First-principles data

| Compound | Space group | System | Method | Remark | Result | measured |
|---|---|---|---|---|---|---|
| Hf2ON2 | P1, triclinic | - | r²SCAN+rVV10 | - | mass per unit volume 10.56 g/cm^3; E_hull (compound itself excluded from the hull) -6 meV per atom; cohesive energy (E_coh) 7.69 eV atom⁻¹ | - |
| Cs2CaH4 | I4/mmm, tetragonal | - | r²SCAN with the gap of HSE06, with independent particles | - | film k at 193 nm 0.78; index of refraction of the film at 193 nm 1.75 | - |
| LiCa2MgN2 | R3m, rhombohedral | - | DFT (r2SCAN) | - | net magnetization 0.00 Bohr magnetons per atom | - |
| Ba2ZrF8(100) surface | Pnma, orthorhombic | - | r²SCAN+rVV10 | - | ionisation energy 7.60 eV | - |
| RuAsSe | P21/c | (100) surface | r²SCAN+rVV10 | - | surface formation energy 1.27 J m-2 | - |
| rutile TiO2 | P42/mnm, tetragonal | - | an independent-particle absorption spectrum (r²SCAN, shifted to HSE06's gap) | - | calculated offset of the absorption edge above Eg 0.49 eV; double refraction for 589 nm light 0.211; n(589 nm) 2.56 | size of the birefringence 0.287 (rutile, at 589 nm), refractive index 2.584 (rutile, at 618 nm) |
| CoNi2Sb3 | R-3c | - | DFT-LDA | - | volume 16.1 Å^3/atom | - |
| Pt2Cu | P63/mmc, hexagonal | - | r²SCAN, intrinsic part, bands filled at 300 K | - | intrinsic spin Hall conductivity calculated with r²SCAN 1284 ħ/e S/cm; SHC for spin along the spin-current direction (r2SCAN) 279 ħ/e S/cm | - |
| Li2Ge3B12 | P42/mmc, tetragonal | - | hybrid DFT (HSE06) | - | calculated energy band gap 0.49 eV | - |
| PbY3BiSi3O13 | P63 | temperature: 300 | Boltzmann equation in PET-MAD, on a structure that the potential relaxed and DFT didn't | - | direction-averaged lattice thermal conductivity at 300 K from the phonon BTE with a machine-learning interatomic potential 1.20 W/mK; MLIP-BTE lattice thermal conductivity κL in the best-conducting direction at 300 K 1.81 W/mK; lowest principal lattice thermal conductivity (LTC) at 300 K from a phonon BTE calculation with a machine learning potential (MLP) 0.89 W/mK; lattice thermal conductivity anisotropy ratio κ_max/κ_min at 300 K (BTE, machine-learned potential) 2.03; orientation-averaged phonon thermal conductivity at 300 K excluding phonon-isotope scattering (BTE with MLIP force constants) 1.20 W/mK; mean ratio of phonon linewidth to phonon frequency at 300 K from the Boltzmann equation with MLIP force constants 4.38 % | - |
| ordered ZnI0.5Br2.5 | C2, monoclinic | - | r²SCANh | without LO-TO splitting | ω_max(Γ) 224 cm-1 | - |
| LuCu6In4GaO12 | P-31m, trigonal | - | DFT (r2SCAN) | - | calculated Eg (with SOC) 0.87 eV | - |
| Nb19Ge5 | Pmmm | (213) surface | DFT (r2SCAN) | - | vacuum work function 3.79 eV | - |
| CuNi5S4(100) surface | C2, monoclinic | spin-unpolarized | DFT (PBEsol) | - | vacuum work function 4.72 eV | - |
| AgMg2InSe4 | Cm, monoclinic | - | r²SCAN's bands fitted to HSE06's (with spin-orbit coupling) | - | energy gap Eg of the band structure used, at the HSE06+SOC level 1.15 eV | - |
| BiCdSiS4 | P4/nnc | - | DFT (r2SCAN) | without LO-TO splitting | ω_max(Γ) 533 cm-1 | - |